Computed values

Crystal	Case	Theory	Remark	avg. Ca Born effective charge (BEC, aa component) [e]	Site-averaged b-axis Born effective charge of calcium [e]	Mean Born effective charge Z*<sub>cc</sub> of Ca [e]	avg. Ti Born effective charge (BEC, aa component) [e]	Site-averaged b-axis Born effective charge of titanium [e]	Mean Born effective charge Z*<sub>cc</sub> of Ti [e]
perovskite-type CaTiO<sub>3</sub>	biaxially strained (001) film, ε = 0%, Pnma structure, pseudocubic axes a<sub>pc</sub> ≤ b<sub>pc</sub>	PBEsol on r2SCAN+rVV10 geometries	not checked against measurements	2.42	2.45	2.45	7.01	6.98	6.97